DFT results

a free-standing (101) film of 6 cation layers cut from tetragonal (P42/nmc) HfO2, indexed on a 3.6 × 3.6 × 5.2 Å cell, bare, doped with 2 In for Hf and 1 O vacancy per 45 Å² cell, dopants in the second cation layer
functional: r2SCAN on r2SCAN+rVV10 geometries
remark: the same calculation in r2SCAN+rVV10 missed its lab check; the doped film is only metastable; the doped film is only metastable with the dopants in the middle; includes a rearrangement of a face with the dopants in the middle
In segregation energy from the middle of the slab, negative values favourable: -0.394 eV per In